SnLuGe [Cmcm] by DFT-r2SCAN → theoretical density 9.05 g/cc, energy relative to the most stable decomposition products 23 meV atom⁻¹, cohesive energy 4.38 eV per atom, electronic density of states at the Fermi level N(E_F) 0.37 per eV per atom
Fe3Mn3MgSiP3 [P-6m2] by DFT-PBE → theoretical density 5.90 g/cc, energy relative to the most stable decomposition products 36 meV atom⁻¹, cohesive energy 4.42 eV per atom, electronic density of states at the Fermi level N(E_F) 0.62 per eV per atom
Au3I2Br [C2/m] by optB86b-vdW → theoretical density 8.02 g/cc, energy relative to the most stable decomposition products 59 meV atom⁻¹
CsCuCl2 [Pa-3] by r2SCAN+rVV10 → theoretical density 3.04 g/cc, energy relative to the most stable decomposition products 99 meV atom⁻¹, cohesive energy 3.30 eV per atom
Ni2WSc2C5 [I4/mmm] by DFT-r2SCAN → theoretical density 7.50 g/cc, energy relative to the most stable decomposition products 86 meV atom⁻¹, cohesive energy 6.60 eV per atom, electronic density of states at the Fermi level N(E_F) 0.34 per eV per atom
rock-salt potassium fluoride by DFT-PBE → theoretical density 2.42 g/cc, energy relative to the most stable decomposition products -1348 meV atom⁻¹, cohesive energy 3.73 eV per atom; vs experiment: density = 2.481 g/cm³ (cubic), cohesive energy = 731 kJ/mol (heats of formation)
SnMgK2Se4 [I-42m] by DFT-PBE → theoretical density 3.79 g/cc, energy relative to the most stable decomposition products -2 meV atom⁻¹, cohesive energy 3.10 eV per atom
AcI3 [P63/m] by DFT-PBEsol → theoretical density 6.22 g/cc
NaGe2N3 [C2/c] by DFT-r2SCAN → theoretical density 4.69 g/cc, cohesive energy 4.15 eV per atom
Ni3Ti [P6_3/mmc] by DFT-r2SCAN → theoretical density 8.17 g/cc, energy relative to the most stable decomposition products 6 meV atom⁻¹, cohesive energy 5.12 eV per atom, electronic density of states at the Fermi level N(E_F) 0.21 per eV per atom
sodium orthovanadate [P-43n] by DFT-r2SCAN → theoretical density 2.77 g/cc, energy relative to the most stable decomposition products 49 meV atom⁻¹, cohesive energy 4.70 eV per atom; vs experiment: Na3VO4 (cubic): density = 2.722 g/cm³
Th3MnSb4N2 [P4/nmm] by DFT-r2SCAN → theoretical density 8.57 g/cc, energy relative to the most stable decomposition products 8 meV atom⁻¹, cohesive energy 5.30 eV per atom, electronic density of states at the Fermi level N(E_F) 0.20 per eV per atom